Formula, Space group, Functional, Electron band mass [m_0]
monoclinic GaAlB2N4, "Pm, No. 6", mTASK, 0.40
Sb2Sc2Se3STe2, Cm, r2SCAN+D3(BJ), 0.62
K2Li4AsSb, Pmm2, TASK, 0.39
monoclinic MgZn3Se2STe, "Pm, No. 6", LDA, 0.14